DFT results

According to HISS, tetragonal Co2CrTe4 (P-42m, tetragonal) (remark: not the ground state) has a net spin moment of 0.57 Bohr magnetons per atom.
At the TM level, cubic Mn2OsSn (F-43m, cubic) shows a net spin moment of 1.77 Bohr magnetons per atom.
According to HSE06, hexagonal VCr3B8 (P6/mmm, hexagonal) has a net spin moment of 0.54 Bohr magnetons per atom.
According to TPSS, tetragonal Sc4HfTiIn6 (I4/mmm, tetragonal) has a net spin moment of 0.14 Bohr magnetons per atom.
At the PBEsol+SOC level, cubic BaSrCrTaO6 (F-43m, cubic) (remark: not the ground state) shows a net spin moment of 0.30 Bohr magnetons per atom.
At the B1WC level, rhombohedral CdMn2SnO6 (R3, rhombohedral) shows a net spin moment of 0.80 Bohr magnetons per atom.
At the PBEsol level, trigonal SnVAsO6 (P312, trigonal) (remark: not the ground state) shows a net spin moment of 0.20 Bohr magnetons per atom.
According to PBEsol, cubic BaSrCaFeSe6 (F-43m, cubic) has a net spin moment of 0.25 Bohr magnetons per atom.
According to r2SCAN, cubic NbRhSb (F-43m, cubic) (remark: doubtful) has a net spin moment of 0.33 Bohr magnetons per atom.
At the vdW-DF2 level, tetragonal Cs2MoF5 (P4/mmm, tetragonal) (remark: not the ground state) shows a net spin moment of 0.38 Bohr magnetons per atom.
According to r2SCAN, Ta5Fe (P4/mmm) (-2.4% biaxial strain in the (100) plane) has a net spin moment of 0.11 Bohr magnetons per atom.
According to optB86b-vdW, trigonal InFeVBr6 (P312, trigonal) (remark: not the ground state) has a net spin moment of 0.72 Bohr magnetons per atom.
According to PBEsol, monoclinic Mn6SSe2Te3 (Pm, monoclinic) (remark: not the ground state) has a net spin moment of 2.41 Bohr magnetons per atom.
According to r2SCAN, SrMnRhAs2 (F222) has a net spin moment of 0.00 Bohr magnetons per atom.
According to r2SCAN, tetragonal Ni5Li (P4/mmm, tetragonal) has a net spin moment of 0.56 Bohr magnetons per atom.
According to HSE06, monoclinic Cu2CrScO4 (P2/m, monoclinic) (in the Cu2CrGaO4 lattice) has a net spin moment of 0.00 Bohr magnetons per atom.